First-principles data

According to DFT-HSE06, a two-dimensional crystal of BiSb3TeSe5 (remark: doubtful: it includes the strain energy of another functional's geometry) has a ΔE_mix vs. isostructural 2D BiSb3Te6 and 2D BiSb3Se6 of 18.02 meV atom⁻¹.
According to DFT-HSE06, a two-dimensional crystal of BiSb3Te3Se3 (remark: doubtful: it includes the strain energy of another functional's geometry) has a ΔE_mix vs. isostructural 2D BiSb3Te6 and 2D BiSb3Se6 of 12.39 meV atom⁻¹.